Relaxed structures from a DFT study of Ir on Al's site in GaAl7N8 (Cm)

They can include metastable forms and reference structures, such as a clean host or a free molecule. Learned potentials proposed many of the starting structures, and made any amorphous part.

A periodic cell (Al27Ga4IrN32, charge -2), relaxed in r2SCAN with forces of up to 0.43 eV/Å left:
64
Lattice="-5.0094 -6.2314 -5.3961 5.0094 -6.2314 5.3961 -5.0098 -6.2314 5.3975" pbc="T T T"
Al -5.006 -7.799 -2.722
N -4.387 -9.359 -1.868
Al -2.497 -9.362 -1.826
N -4.432 -6.252 -1.801
Al -2.521 -6.294 -1.787
N -7.001 -9.278 -0.155
Ga -5.067 -9.389 -0.025
N -1.926 -9.346 -0.035
Al -5.02 -6.256 0.002
N -1.981 -6.285 0.028
Ga -0.025 -6.239 -0.027
N -1.914 -3.09 0.002
N 0.447 -10.832 0.819
N -4.369 -10.951 0.912
Al -2.464 -10.906 0.899
N -4.418 -7.797 0.905
Al -2.528 -7.832 0.901
N 0.583 -7.808 0.912
Al -2.503 -4.676 0.858
N 0.596 -4.65 0.896
N 0.615 -1.592 0.9
Ir -7.552 -10.615 1.419
N -6.901 -14.045 2.691
Al -5.001 -14.011 2.679
N -1.878 -14.032 2.664
Al -4.885 -10.941 2.732
N -1.874 -10.917 2.707
Al 0.083 -10.876 2.66
Al -4.995 -7.801 2.695
N -1.903 -7.825 2.657
Al -0.016 -7.787 2.697
N -1.902 -4.688 2.652
Al -0.01 -4.681 2.676
N -6.671 -10.985 3.152
N -4.435 -15.579 3.541
Al -2.538 -15.596 3.512
Al 2.491 -9.347 3.522
N -4.367 -6.237 3.517
N -4.306 -12.514 3.57
Al -2.428 -12.496 3.612
Al -2.465 -9.354 3.605
N -4.361 -9.339 3.595
N 0.572 -9.312 3.609
Al -2.471 -6.253 3.581
N 0.612 -6.22 3.567
Al 2.503 -6.22 3.591
Al -5.024 -15.538 5.343
N -1.82 -6.441 5.255
N -1.904 -12.498 5.428
N -1.971 -9.396 5.421
Al -5.02 -9.348 5.372
Ga -0.029 -9.338 5.417
Ga -4.977 -6.229 5.356
Al -0.021 -6.248 5.378
N 3.065 -6.228 5.38
Al -2.533 -14.114 6.344
N 0.61 -10.952 6.301
Al -2.518 -10.945 6.297
Al -2.495 -7.772 6.274
N 0.636 -7.757 6.321
Al 2.517 -7.781 6.279
N -1.864 -13.963 8.125
N -1.898 -10.913 8.085
Al -0.001 -10.922 8.076

A periodic cell (Al27Ga4IrN32, charge -2, atomic moments summing to 1.6 μB), relaxed in r2SCAN with forces of up to 0.22 eV/Å left:
64
Lattice="-5.0094 -6.2314 -5.3961 5.0094 -6.2314 5.3961 -5.0098 -6.2314 5.3975" pbc="T T T"
Al -5.014 -7.785 -2.714
N -4.38 -9.346 -1.874
Al -2.495 -9.343 -1.823
Al -2.538 -6.254 -1.797
N -4.447 -6.249 -1.781
N -6.946 -9.24 -0.135
Al -5.026 -12.433 -0.018
Ga -5.051 -9.364 -0.02
N -1.917 -9.325 -0.035
N -1.975 -6.267 0.033
N -1.911 -3.059 0.041
N 0.386 -10.865 0.824
N -4.337 -10.925 0.906
Al -2.435 -10.891 0.894
N -4.407 -7.768 0.912
Al -2.519 -7.812 0.899
N 0.607 -7.811 0.903
Al -2.5 -4.66 0.865
N 0.599 -4.635 0.892
N 0.609 -1.576 0.905
Ir -7.461 -10.903 1.374
Al 0.089 -10.896 2.648
N -6.898 -14.027 2.702
Al -5.006 -13.996 2.684
N -1.891 -14.001 2.669
Al -4.918 -10.897 2.715
N -1.875 -10.891 2.714
Al -5.003 -7.788 2.686
N -1.892 -7.799 2.667
Al -0.005 -7.78 2.681
N -1.903 -4.659 2.655
Al -0.01 -4.662 2.673
N -6.691 -10.901 3.22
N -4.422 -15.563 3.547
Al -2.519 -15.569 3.546
N -4.385 -6.224 3.509
N -4.328 -12.481 3.558
Al -2.444 -12.459 3.605
N -4.363 -9.307 3.596
Al -2.473 -9.331 3.601
N 0.604 -9.314 3.577
Al 2.502 -9.303 3.614
Al -2.49 -6.222 3.553
N 0.6 -6.212 3.558
Al 2.492 -6.215 3.572
N -1.861 -6.333 5.254
Al -5.01 -15.554 5.351
Ga -5.034 -12.461 5.366
Al -0.01 -12.467 5.404
N -1.906 -12.449 5.419
Al -5.013 -9.329 5.378
N -1.966 -9.338 5.415
Ga -0.026 -9.322 5.399
N 3.037 -6.231 5.359
Al -2.509 -14.062 6.295
Al -2.515 -10.898 6.293
N 0.611 -10.925 6.297
Al 2.494 -7.753 6.296
Al -2.508 -7.709 6.295
N 0.607 -7.732 6.309
N -1.889 -13.989 8.098
N -1.898 -10.899 8.082
Al 0 -10.896 8.076
Ga -0.005 -12.464 10.745

A periodic cell (Al27Ga4IrN32, charge -4), relaxed in r2SCAN with forces of up to 0.13 eV/Å left:
64
Lattice="-5.0094 -6.2314 -5.3961 5.0094 -6.2314 5.3961 -5.0098 -6.2314 5.3975" pbc="T T T"
Al -5.041 -7.812 -2.683
Al -2.598 -6.171 -1.995
N -4.397 -9.375 -1.859
Al -2.517 -3.183 -1.897
Al -7.521 -9.357 -1.784
Al -2.522 -9.323 -1.825
N -4.52 -6.296 -1.7
N -6.894 -9.19 -0.103
N -1.984 -9.235 -0.068
Al -0.071 -9.245 -0.05
Ga -9.859 -12.443 0.034
Al -4.907 -12.448 -0.002
Ga -5.027 -9.397 0.022
N -2.016 -6.223 -0.042
Ga -0.07 -6.221 -0.044
N -1.936 -3.124 -0.018
Al -0.039 -3.146 -0.028
N -4.236 -10.935 0.912
Al -2.2 -10.888 0.91
N -0.106 -10.742 0.893
Al -2.55 -7.76 0.881
N 0.59 -7.781 0.91
Al -2.529 -4.67 0.865
N 0.584 -4.66 0.904
N 0.55 -1.693 0.938
N -4.419 -7.768 0.953
Ir -7.996 -11.17 1.146
N -6.885 -14.037 2.708
Al -5.004 -14.002 2.689
N -1.911 -14.025 2.68
Al -4.867 -10.911 2.685
Al 0.076 -10.911 2.714
Al -5.018 -7.812 2.712
N -1.904 -7.79 2.659
Al -0.015 -7.788 2.699
N -1.91 -4.667 2.664
Al -0.013 -4.683 2.686
N -1.92 -10.898 2.826
N -6.648 -10.899 2.926
N -4.388 -6.247 3.509
N 0.639 -6.224 3.549
N -4.424 -15.566 3.578
N -4.329 -12.499 3.575
Al -2.45 -12.48 3.64
N -4.362 -9.32 3.614
Al -2.48 -9.317 3.639
N 0.583 -9.307 3.627
Al 2.524 -6.251 3.589
Al -2.48 -6.21 3.626
N -1.688 -6.419 5.242
Ga -0.054 -9.302 5.438
N 3.07 -6.292 5.351
Al -0.044 -12.483 5.459
N -1.935 -12.439 5.465
N -1.994 -9.314 5.461
Al -2.518 -14.063 6.3
Al -2.531 -10.883 6.316
N 0.585 -10.925 6.332
N 0.663 -7.758 6.344
Al 2.539 -7.798 6.279
Al -2.561 -7.611 6.341
N -1.902 -14.031 8.091
N -1.901 -10.903 8.108
Al -0.005 -10.906 8.114

A periodic cell (Al27Ga4IrN32, charge -3, atomic moments summing to 0.8 μB), relaxed in r2SCAN with forces of up to 0.32 eV/Å left:
64
Lattice="-5.0094 -6.2314 -5.3961 5.0094 -6.2314 5.3961 -5.0098 -6.2314 5.3975" pbc="T T T"
Al -5.036 -7.813 -2.68
N -4.392 -9.37 -1.854
Al -2.568 -6.187 -1.943
Al -2.517 -9.325 -1.823
Al -2.479 -3.151 -1.843
N -4.489 -6.277 -1.728
Al -0.064 -9.251 -0.05
N -6.897 -9.19 -0.093
N -1.976 -9.245 -0.057
Ga -9.939 -12.486 0.025
Al -4.904 -12.448 0.002
Ga -5.028 -9.383 0.017
N -1.997 -6.218 -0.035
Ga -0.049 -6.223 -0.032
Al -0.02 -3.15 -0.013
N -1.916 -3.127 -0.003
N -4.262 -10.93 0.916
Al -2.268 -10.878 0.909
N -0.056 -10.755 0.91
N -4.411 -7.76 0.949
Al -2.54 -7.758 0.89
N 0.599 -7.788 0.909
Al -2.522 -4.673 0.884
N 0.596 -4.661 0.912
N 0.557 -1.684 0.939
Ir -8.025 -11.19 1.04
N -6.892 -14.028 2.704
Al -5.007 -14.005 2.684
N -1.909 -14.018 2.683
Al -4.909 -10.911 2.681
Al 0.01 -10.929 2.735
Al -5.01 -7.805 2.708
N -1.893 -7.789 2.678
Al 0.001 -7.801 2.695
N -1.904 -4.666 2.678
Al -0.006 -4.683 2.693
N -1.93 -10.895 2.808
N -6.721 -10.897 2.857
N -4.381 -6.248 3.53
N -4.426 -15.564 3.577
Al -2.512 -15.581 3.615
N -4.35 -12.491 3.568
Al -2.472 -12.476 3.633
N -4.386 -9.329 3.613
Al -2.498 -9.32 3.632
N 0.619 -9.343 3.591
Al -2.471 -6.21 3.633
N 0.631 -6.236 3.558
Al 2.518 -6.242 3.583
N -1.706 -6.365 5.299
Al -0.028 -12.478 5.443
N -1.921 -12.431 5.448
N -1.976 -9.31 5.443
Ga -0.031 -9.317 5.417
N 3.063 -6.278 5.358
Al -2.509 -14.041 6.294
Al -2.519 -10.88 6.312
N 0.594 -10.928 6.33
N 0.659 -7.766 6.331
Al 2.534 -7.797 6.289
Al -2.553 -7.646 6.334
N -1.897 -14.024 8.092
N -1.896 -10.902 8.105
Al 0.002 -10.906 8.115

A periodic cell (Al27Ga4IrN32, charge -1, atomic moments summing to 2.4 μB), relaxed in r2SCAN with forces of up to 0.20 eV/Å left:
64
Lattice="-5.0094 -6.2314 -5.3961 5.0094 -6.2314 5.3961 -5.0098 -6.2314 5.3975" pbc="T T T"
Al -5.006 -7.784 -2.698
N -4.374 -9.346 -1.86
Al -2.491 -9.34 -1.816
N -4.42 -6.229 -1.79
Al -2.507 -6.231 -1.793
Al -2.481 -3.105 -1.778
N -6.894 -9.204 -0.09
Ga -4.995 -9.347 -0.007
N -1.941 -9.32 -0.022
Al -0.036 -9.317 -0.022
Al -5.003 -6.231 0.012
N -1.955 -6.24 0.023
Ga -0.007 -6.23 -0.003
N -1.895 -3.1 0.031
N -4.37 -10.934 0.924
Al -2.459 -10.897 0.906
N 0.264 -10.867 0.905
Al -2.511 -7.793 0.904
N 0.615 -7.821 0.915
N -4.391 -7.75 0.93
Al -2.495 -4.667 0.901
N 0.613 -4.642 0.919
N 0.615 -1.586 0.918
Ir -7.645 -10.957 0.97
N -6.899 -14.014 2.703
Al -5.002 -14.011 2.699
N -1.888 -14.008 2.688
Al -4.956 -10.904 2.72
N -1.931 -10.898 2.736
Al -0.029 -10.902 2.721
Al -5.002 -7.79 2.7
N -1.888 -7.811 2.678
Al 0.004 -7.796 2.694
N -1.895 -4.669 2.694
Al 0.002 -4.67 2.698
N -6.793 -10.9 2.94
N -4.416 -15.572 3.59
Al -2.507 -15.571 3.58
N -4.361 -12.479 3.572
Al -2.478 -12.469 3.613
N -4.394 -9.325 3.609
Al -2.504 -9.335 3.611
N 0.627 -9.347 3.566
N -4.38 -6.233 3.553
Al -2.478 -6.242 3.577
N 0.61 -6.23 3.569
Al 2.498 -6.231 3.576
N -1.8 -6.404 5.284
N -1.894 -12.446 5.414
N -1.952 -9.363 5.411
Al -5.002 -9.345 5.4
Ga -0.006 -9.344 5.404
Ga 4.971 -6.257 5.373
Al 0.046 -6.238 5.388
N 3.013 -6.249 5.373
Al -2.499 -14.015 6.304
Al -2.503 -10.909 6.306
N 0.621 -10.934 6.322
Al -2.497 -7.779 6.302
N 0.627 -7.768 6.328
Al 2.507 -7.788 6.307
N -1.891 -14.016 8.101
N -1.889 -10.905 8.098
Al 0.01 -10.904 8.102

A periodic cell (Al27Ga4IrN32, charge +1, atomic moments summing to 0.8 μB), relaxed in r2SCAN with forces of up to 0.17 eV/Å left:
64
Lattice="-5.0094 -6.2314 -5.3961 5.0094 -6.2314 5.3961 -5.0098 -6.2314 5.3975" pbc="T T T"
Al -5.014 -7.79 -2.7
N -4.368 -9.347 -1.858
Al -2.475 -9.355 -1.813
N -4.433 -6.238 -1.789
Al -2.548 -6.283 -1.737
N -6.946 -9.262 -0.108
N -1.966 -12.448 -0.005
N -1.905 -9.362 0.002
Ga -4.981 -9.308 -0.042
N -1.955 -6.251 0.03
Al -5.008 -6.228 0.015
Ga -0.007 -6.231 0.005
N -1.9 -3.097 0.033
Al 0.003 -3.111 0.008
N -4.498 -10.933 0.933
Al -2.533 -10.901 0.907
N 0.625 -10.871 0.936
N -4.394 -7.76 0.924
Al -2.498 -7.808 0.914
N 0.607 -7.822 0.922
Al -2.501 -4.671 0.898
N 0.609 -4.641 0.916
N 0.606 -1.58 0.921
Ir -7.336 -10.909 0.985
N -6.913 -14.004 2.699
Al -5.012 -14.008 2.697
N -1.897 -14.015 2.693
N -1.908 -10.901 2.694
Al -0.004 -10.902 2.734
Al -5.012 -7.796 2.7
N -1.897 -7.802 2.695
Al -0.004 -7.791 2.698
N -1.898 -4.67 2.687
Al 0.003 -4.672 2.692
Al -4.962 -10.906 2.772
N -6.876 -10.912 2.931
Al -2.544 -15.576 3.518
N -4.402 -6.229 3.545
Al -2.518 -6.233 3.526
N -4.434 -15.576 3.581
N -4.371 -12.475 3.572
Al -2.479 -12.469 3.601
N -4.405 -9.334 3.608
Al -2.505 -9.34 3.598
N 0.612 -9.34 3.57
N 0.608 -6.231 3.577
Al 2.507 -6.224 3.578
Al 2.488 -9.297 3.664
N -1.878 -6.32 5.295
Al -4.999 -15.561 5.382
N -1.9 -12.458 5.401
N -1.955 -9.353 5.396
Ga -0.009 -9.349 5.409
Al 0.041 -6.26 5.361
Ga -5.014 -6.241 5.38
Al -2.527 -13.983 6.311
Al -2.512 -10.908 6.3
N 0.617 -10.935 6.316
Al -2.527 -7.819 6.311
N 0.616 -7.755 6.318
Al 2.509 -7.777 6.308
N -1.903 -14.03 8.095
N -1.899 -10.909 8.086
Al -0.009 -10.905 8.086

A periodic cell (Al27Ga4IrN32, charge +3, atomic moments summing to 0.8 μB), relaxed in r2SCAN with forces of up to 0.17 eV/Å left:
64
Lattice="-5.0094 -6.2314 -5.3961 5.0094 -6.2314 5.3961 -5.0098 -6.2314 5.3975" pbc="T T T"
Al -5.017 -7.787 -2.696
N -4.381 -9.345 -1.851
Al -2.474 -9.364 -1.81
Al -2.551 -6.304 -1.759
N -4.423 -6.236 -1.798
N -1.958 -12.455 0.001
N -1.899 -9.357 0.004
N -6.971 -9.29 -0.015
Ga -4.889 -9.307 -0.03
N -1.948 -6.231 -0.002
N -1.895 -3.122 0.003
Ir -7.378 -10.897 0.87
N -4.452 -10.93 0.911
Al -2.504 -10.902 0.908
N 0.681 -10.879 0.924
N -4.389 -7.752 0.922
Al -2.484 -7.791 0.908
N 0.608 -7.822 0.922
Al -2.504 -4.673 0.895
N 0.619 -4.644 0.919
N 0.601 -1.587 0.922
N -6.906 -14.02 2.703
Al -5.004 -14.008 2.694
N -1.896 -14.021 2.701
N -6.879 -10.918 2.734
Al -4.914 -10.903 2.73
N -1.893 -10.9 2.689
Al -5.004 -7.796 2.699
N -1.893 -7.798 2.7
Al -0.002 -7.793 2.704
N -1.893 -4.671 2.705
Al 0.011 -4.676 2.69
Al -0.007 -10.9 2.766
Al -2.545 -15.572 3.487
Al -2.518 -6.241 3.499
N -4.418 -15.579 3.588
N -4.377 -12.467 3.559
Al -2.48 -12.466 3.596
N -4.409 -9.342 3.597
Al -2.504 -9.343 3.594
N 0.624 -9.343 3.563
Al 2.487 -9.277 3.645
N -4.386 -6.23 3.552
N 0.601 -6.234 3.585
Al 2.507 -6.216 3.583
Ga -5.038 -6.291 5.348
Al -5.023 -15.524 5.355
N -1.896 -12.459 5.393
Al 0.007 -12.451 5.407
Ga -5.01 -12.448 5.39
Al -5.003 -9.361 5.395
Ga -0.002 -9.354 5.407
N -1.949 -9.348 5.388
N -1.887 -6.288 5.391
Al 0.113 -6.262 5.374
Al -2.503 -10.906 6.298
N 0.62 -10.934 6.319
Al -2.543 -7.875 6.347
N 0.624 -7.764 6.317
Al 2.52 -7.797 6.303
Al -2.539 -13.919 6.353
N -1.894 -14.016 8.102
N -1.897 -10.909 8.088
Al -0.008 -10.907 8.083

A periodic cell (Al27Ga4IrN32), relaxed in r2SCAN with forces of up to 0.14 eV/Å left:
64
Lattice="-5.0094 -6.2314 -5.3961 5.0094 -6.2314 5.3961 -5.0098 -6.2314 5.3975" pbc="T T T"
Al -5.035 -7.88 -2.707
N -4.382 -9.402 -1.842
Al -2.495 -9.358 -1.815
Al -2.455 -6.313 -1.762
N -4.344 -6.555 -1.606
N -1.961 -12.452 -0.005
N -6.914 -12.45 0.002
Ga -0.013 -12.426 0.014
N -6.95 -9.329 -0.008
Ga -5 -9.334 -0.003
N -1.923 -9.32 -0.011
N -1.931 -6.227 0.022
N -1.905 -3.108 -0.003
N 0.617 -10.767 0.797
Al -7.52 -10.884 0.872
N -4.398 -10.93 0.929
Al -2.49 -10.887 0.893
Al -2.519 -7.782 0.915
N 0.612 -7.779 0.896
Al -2.506 -4.665 0.901
N 0.614 -4.622 0.918
N 0.61 -1.574 0.919
N -4.399 -7.779 0.979
N -6.884 -14.041 2.683
Al -4.991 -14.019 2.67
N -1.911 -14.033 2.693
N -6.997 -10.932 2.712
Al -5.03 -10.906 2.697
N -1.911 -10.906 2.699
Al -5.003 -7.788 2.733
N -1.912 -7.776 2.7
Al -0.025 -7.733 2.653
N -1.906 -4.665 2.697
Al -0.008 -4.685 2.692
Ir 0.202 -11.124 2.826
N -4.391 -12.456 3.54
N 0.637 -9.2 3.526
N -4.418 -15.558 3.573
Al -2.521 -15.578 3.592
Al -2.478 -12.467 3.596
N -4.42 -9.36 3.601
Al -2.498 -9.336 3.59
Al 2.518 -9.314 3.593
N -4.388 -6.217 3.565
Al -2.499 -6.22 3.597
N 0.594 -6.218 3.588
Al 2.499 -6.224 3.586
Al -5.035 -15.501 5.36
N -1.917 -12.46 5.408
Ga -4.995 -12.431 5.384
Al -5.004 -9.336 5.397
N -1.959 -9.34 5.389
Ga -0.012 -9.344 5.358
Al 0.008 -6.22 5.386
Al -0.027 -12.494 5.483
Al -2.508 -14.014 6.303
Al -2.505 -10.897 6.298
N 0.611 -10.929 6.311
Al -2.501 -7.778 6.294
N 0.615 -7.75 6.293
Al 2.501 -7.782 6.292
N -1.888 -14.007 8.096
N -1.892 -10.91 8.089
Al 0.004 -10.893 8.098

A periodic cell (Al27Ga4IrN32, atomic moments summing to 1.6 μB), relaxed in r2SCAN with forces of up to 0.18 eV/Å left:
64
Lattice="-5.0094 -6.2314 -5.3961 5.0094 -6.2314 5.3961 -5.0098 -6.2314 5.3975" pbc="T T T"
Al -5.022 -7.842 -2.708
N -4.378 -9.376 -1.844
Al -2.489 -9.354 -1.811
Al -2.497 -6.28 -1.777
Al -2.471 -3.072 -1.777
N -4.375 -6.448 -1.681
N -6.95 -9.336 -0.01
Ga -5.003 -9.34 -0.011
N -1.91 -9.341 -0.005
Al -5.019 -6.249 0.047
N -1.942 -6.232 0.013
Ga 0.004 -6.224 0.005
N -1.888 -3.113 0.016
Al -7.501 -10.906 0.858
N -4.407 -10.931 0.929
Al -2.506 -10.902 0.885
N -4.392 -7.778 0.943
Al -2.509 -7.794 0.909
N 0.613 -7.817 0.916
Al -2.503 -4.669 0.904
N 0.616 -4.641 0.924
N 0.616 -1.587 0.916
N -6.894 -14.027 2.695
Al -5.001 -14.008 2.695
N -1.904 -14.03 2.699
N -6.995 -10.912 2.706
Al -5.036 -10.909 2.702
N -1.964 -10.907 2.706
Ir 0.106 -10.93 2.741
Al -5 -7.795 2.702
N -1.901 -7.791 2.7
Al -0.011 -7.739 2.688
N -1.902 -4.669 2.699
Al -0.004 -4.671 2.697
N -4.379 -6.243 3.532
N -4.416 -15.562 3.569
Al -2.518 -15.58 3.589
N -4.396 -12.453 3.563
Al -2.492 -12.483 3.609
N -4.43 -9.358 3.6
Al -2.516 -9.331 3.605
Al -2.492 -6.23 3.592
N 0.596 -6.201 3.591
Al 2.496 -6.225 3.581
N 0.672 -9.144 3.661
Al -5.019 -15.548 5.36
N -1.91 -12.465 5.409
Al -4.996 -9.35 5.406
N -1.965 -9.344 5.403
Ga -0.019 -9.329 5.427
Ga -5.028 -6.254 5.361
N -1.887 -6.237 5.39
Al 0.016 -6.23 5.391
N 3.044 -6.234 5.385
N -4.355 -17.1 6.099
Al -2.503 -14.023 6.305
Al -2.504 -10.908 6.305
N 0.614 -10.932 6.313
Al -2.501 -7.778 6.302
Al 2.501 -7.789 6.303
N 0.618 -7.737 6.332
N -1.883 -14.007 8.092
N -1.886 -10.908 8.093
Al 0.011 -10.905 8.097

A periodic cell (Al27Ga4IrN32, charge +2), relaxed in r2SCAN with forces of up to 0.12 eV/Å left:
64
Lattice="-5.0094 -6.2314 -5.3961 5.0094 -6.2314 5.3961 -5.0098 -6.2314 5.3975" pbc="T T T"
Al -5.038 -7.855 -2.724
Al -7.519 -9.352 -1.807
N -4.376 -9.347 -1.833
Al -2.483 -9.348 -1.812
N -4.388 -6.3 -1.76
Al -2.436 -6.265 -1.783
Al -2.404 -3.075 -1.779
N -6.958 -9.337 -0.007
Ga -5.005 -9.34 -0.004
N -1.904 -9.338 -0.002
N -1.943 -6.228 0.008
N -1.886 -3.11 0.011
N 0.64 -10.872 0.84
Al -7.434 -10.905 0.867
N -4.398 -10.931 0.93
Al -2.511 -10.895 0.859
N -4.39 -7.761 0.921
Al -2.505 -7.786 0.903
N 0.614 -7.819 0.921
Al -2.492 -4.665 0.909
N 0.616 -4.64 0.927
N 0.618 -1.578 0.921
N -6.889 -14.02 2.697
Al -4.99 -14.013 2.696
N -1.901 -14.025 2.698
N -6.971 -10.905 2.704
Al -5.014 -10.904 2.701
N -1.879 -10.898 2.697
Ir 0.15 -10.888 2.706
Al -4.993 -7.782 2.696
N -1.901 -7.787 2.698
Al -0.029 -7.715 2.67
N -1.894 -4.667 2.701
Al 0.001 -4.665 2.701
N -4.41 -15.576 3.589
N -4.38 -12.451 3.555
Al -2.492 -12.495 3.616
N -4.421 -9.35 3.593
Al -2.522 -9.306 3.611
N 0.659 -9.263 3.606
N -4.374 -6.225 3.555
Al -2.481 -6.22 3.596
N 0.601 -6.221 3.596
Al 2.501 -6.219 3.579
Ga -5.048 -6.292 5.343
Al -5.035 -15.514 5.352
N -1.907 -12.46 5.404
Ga -5.001 -12.446 5.399
Al -4.989 -9.354 5.407
N -1.965 -9.343 5.398
N -1.888 -6.233 5.396
Al 0.018 -6.23 5.393
N 3.048 -6.23 5.389
Al -0.026 -12.468 5.47
Ga -0.042 -9.333 5.477
Al -2.501 -14.019 6.305
Al -2.51 -10.906 6.31
N 0.617 -10.929 6.312
Al -2.498 -7.775 6.305
N 0.622 -7.751 6.315
Al 2.508 -7.791 6.299
N -1.883 -14.004 8.094
N -1.89 -10.903 8.094
Al 0.004 -10.902 8.101

A periodic cell (Al27Ga4IrN32, charge +4, atomic moments summing to 1.6 μB), relaxed in r2SCAN with forces of up to 0.14 eV/Å left:
64
Lattice="-5.0094 -6.2314 -5.3961 5.0094 -6.2314 5.3961 -5.0098 -6.2314 5.3975" pbc="T T T"
Al -5.048 -7.889 -2.741
Al -7.523 -9.367 -1.807
Al -2.486 -9.353 -1.816
N -4.381 -9.345 -1.823
Al -2.389 -6.255 -1.793
N -4.412 -6.245 -1.8
Al -2.365 -3.093 -1.785
N -6.976 -9.346 -0.002
Ga -5.014 -9.342 -0.003
N -1.902 -9.342 0
N -1.959 -6.234 0.001
Ga 0 -6.211 0.005
N -1.903 -3.113 0.007
Al -2.539 -10.896 0.803
Al -7.387 -10.912 0.883
N -4.402 -10.936 0.928
N 0.611 -10.878 0.911
N -4.399 -7.766 0.916
Al -2.514 -7.79 0.9
N 0.613 -7.817 0.921
Al -2.492 -4.67 0.911
N 0.606 -4.644 0.93
N 0.615 -1.588 0.919
N -6.901 -14.021 2.699
Al -4.997 -14.021 2.694
N -1.903 -14.026 2.698
N -6.942 -10.908 2.704
Al -5.004 -10.907 2.701
N -1.831 -10.9 2.696
Ir 0.084 -10.896 2.701
Al -5.002 -7.788 2.69
N -1.905 -7.791 2.697
Al -0.04 -7.689 2.652
N -1.894 -4.67 2.699
Al -0.002 -4.67 2.705
N -4.414 -15.581 3.591
N -4.386 -12.456 3.556
Al -2.522 -12.549 3.648
N -4.424 -9.353 3.593
Al -2.552 -9.26 3.639
N 0.623 -9.327 3.565
N -4.38 -6.228 3.555
Al -2.484 -6.212 3.594
N 0.596 -6.231 3.605
Al 2.496 -6.223 3.574
Al -5.043 -15.483 5.335
Ga -5.062 -6.341 5.318
N -1.904 -12.462 5.403
Al -5.002 -9.367 5.405
N -1.964 -9.35 5.397
N -1.905 -6.237 5.397
Al 0.007 -6.237 5.392
N 3.049 -6.233 5.394
Al -0.034 -12.467 5.505
Ga -0.052 -9.342 5.517
Al -2.504 -14.025 6.309
Al -2.52 -10.912 6.314
N 0.617 -10.932 6.316
Al -2.501 -7.776 6.309
N 0.613 -7.757 6.308
Al 2.498 -7.797 6.299
N -1.898 -14.013 8.097
N -1.9 -10.908 8.094
Al -0.007 -10.904 8.106

A periodic cell (Al27Ga4IrN32, charge -2, atomic moments summing to 1.6 μB), relaxed in r2SCAN with forces of up to 0.21 eV/Å left:
64
Lattice="-5.0094 -6.2314 -5.3961 5.0094 -6.2314 5.3961 -5.0098 -6.2314 5.3975" pbc="T T T"
Al -4.994 -7.738 -2.692
N -4.376 -9.348 -1.868
Al -7.522 -9.357 -1.795
Al -2.487 -9.334 -1.819
Al -2.449 -6.212 -1.808
Al -2.411 -3.134 -1.803
N -4.28 -6.34 -1.731
Ga 0.015 -12.43 0.034
Al 0.021 -9.375 0.033
N -6.938 -9.331 -0.01
Ga -5.001 -9.323 -0.031
N -1.904 -9.338 -0.022
Al -4.985 -6.216 -0.034
N -1.931 -6.226 0.026
Ga 0 -6.244 0.021
N -1.876 -3.118 0.034
Al 0.011 -3.098 0.026
N -4.438 -10.936 0.833
Al -7.434 -10.91 0.928
Al -2.531 -10.903 0.855
N -4.384 -7.757 0.931
Al -2.499 -7.791 0.905
N 0.624 -7.829 0.926
Al -2.499 -4.669 0.909
N 0.63 -4.641 0.919
N 0.626 -1.579 0.928
N -6.882 -14.026 2.69
Al -5.003 -14.04 2.702
N -1.899 -14.045 2.706
N -6.789 -10.91 2.706
Al -4.833 -10.91 2.701
N -2.525 -10.892 2.7
Ir -0.492 -10.905 2.69
Al -5.003 -7.765 2.703
N -1.898 -7.775 2.706
Al 0.015 -7.845 2.703
N -1.89 -4.67 2.704
Al 0.01 -4.672 2.695
N -4.412 -15.59 3.593
N -4.419 -12.533 3.604
Al -2.509 -12.497 3.615
N -4.461 -9.279 3.64
Al -2.545 -9.303 3.619
N 0.766 -9.253 3.618
N -4.375 -6.223 3.553
Al -2.486 -6.223 3.602
N 0.599 -6.233 3.568
Al 2.498 -6.245 3.574
Ga 0.018 -9.363 5.348
N -1.901 -12.476 5.417
N -1.952 -9.333 5.412
N -1.876 -6.251 5.388
Al 0.014 -6.252 5.37
N 3.053 -6.242 5.368
N -4.255 -17.106 6.206
Al -2.496 -14.03 6.309
Al -2.489 -10.907 6.293
N 0.618 -10.934 6.327
Al -2.494 -7.775 6.312
N 0.625 -7.755 6.327
Al 2.511 -7.792 6.303
N -1.873 -14.006 8.083
N -1.894 -10.909 8.092
Al 0.009 -10.908 8.101

A periodic cell (Al27Ga4IrN32, charge -4), relaxed in r2SCAN with forces of up to 0.34 eV/Å left:
64
Lattice="-5.0094 -6.2314 -5.3961 5.0094 -6.2314 5.3961 -5.0098 -6.2314 5.3975" pbc="T T T"
Al -5.061 -7.591 -2.719
N -4.401 -9.304 -1.906
Al -2.509 -9.301 -1.842
Al -2.313 -6.223 -1.803
Al -2.407 -3.136 -1.81
N -4.068 -6.461 -1.661
Ga -5.009 -9.288 -0.065
Al 0.006 -9.374 0.013
N -6.946 -9.337 -0.013
N -1.913 -9.327 -0.044
N -1.858 -6.224 0.045
N -1.865 -3.138 0.024
Ga -0.015 -12.418 0.077
N -4.456 -10.928 0.77
Al -2.548 -10.895 0.817
Al -7.467 -10.912 0.923
Al -2.517 -7.776 0.889
N 0.611 -7.843 0.917
N -4.402 -7.728 0.912
Al -2.49 -4.683 0.909
N 0.624 -4.624 0.92
N 0.629 -1.575 0.918
N -2.545 -10.817 2.6
N -1.969 -14.118 2.675
N -6.816 -14.036 2.665
Al -4.943 -14.034 2.669
N -6.746 -10.899 2.685
Al -4.736 -10.889 2.667
Al -5.001 -7.758 2.684
N -1.901 -7.772 2.697
Al 0.006 -7.83 2.689
N -1.9 -4.687 2.713
Al -0.005 -4.638 2.688
Ir -0.416 -11.212 2.964
N 0.585 -6.203 3.536
N -4.429 -15.588 3.583
Al -2.539 -15.607 3.603
N -4.363 -12.519 3.58
Al -2.367 -12.438 3.564
N -4.452 -9.258 3.639
Al -2.507 -9.329 3.596
N 0.81 -9.132 3.625
Al 2.483 -6.251 3.557
N -4.394 -6.227 3.556
Al -2.511 -6.233 3.605
Ga -0.028 -9.473 5.25
Al -0.043 -12.354 5.254
Al 0.004 -6.264 5.344
Ga -4.942 -12.472 5.399
Al -4.991 -9.317 5.415
N -1.991 -9.332 5.419
N -1.886 -6.256 5.382
N 3.024 -6.25 5.352
N -1.978 -12.504 5.485
N -4.268 -17.087 6.122
Al -2.515 -14.053 6.322
Al -2.505 -10.912 6.297
Al -2.495 -7.774 6.316
N 0.603 -7.775 6.28
Al 2.476 -7.818 6.28
N 0.639 -10.942 6.355
N -1.864 -14.01 8.083
N -1.906 -10.899 8.099
Al -0.001 -10.911 8.104
